Simulation summary

crystal  system  theory  remark  reaction enthalpy at 298 K [eV]
reaction RuCp2(g) + 25/2 O2(g) → Ru(s) + 10 CO2(g) + 5 H2O(g)  -  CCSD(T) with measured sublimation enthalpies  -  -56.00
reaction 4 Zn(C2H5)2(g) + MoI4(g) → Mo(s) + 4 Zn(C2H5)I(g) + 4 C2H4(g) + 2 H2(g)  -  CCSD(T) with measured sublimation enthalpies  -  -1.62
reaction Rh(acac)3(g) + 69/2 H2O2(g) → Rh(s) + 15 CO2(g) + 45 H2O(g)  acac: acetylacetonate  ωB97M(2) with measured sublimation enthalpies  the same calculation in ωB97M-V missed its lab check  -114.20
the reaction IrF6(g) + 3 CH3CH(CH3)OH(g) → Ir(s) + 3 CH3C(CH2)OH(g) + 6 HF(g)  -  CCSD(T) with measured sublimation enthalpies  -  -4.56